| Compound | System | Functional | Remark | Lasting energy change (of the relaxed slab and whatever left it, at rest, over the untouched slab and the free projectile) [eV] |
|---|---|---|---|---|
| bare a-InGaZnO₄ surface | one impact of a neutral 25 eV Ar atom, normal incidence, aimed at a point 0.1 Å from the middle of the widest gap between the top atoms, trajectory passing 1.13 Å from O 1.8 Å below the top and 1.83 Å from Zn 2.4 Å below the top, slab at 0 K | r2SCAN | not checked against measurements; one trajectory, not a mean; a learned potential made the glass | 2.18 |
| α-cristobalite SiO2(101) with 2.4 OSiMe3 and 2.4 OH per nm² | one impact of a neutral 25 eV Ar atom, incident along the normal, aimed at a point 0.1 Å from the highest Si atom, on a line that passes 0.87 Å from H 2.2 Å above the top and 1.28 Å from C 1.2 Å above the top, slab at 0 K | r²SCAN+rVV10 on r²SCAN geometries | not checked against measurements; a longer run might end differently; one trajectory, not a mean | 4.31 |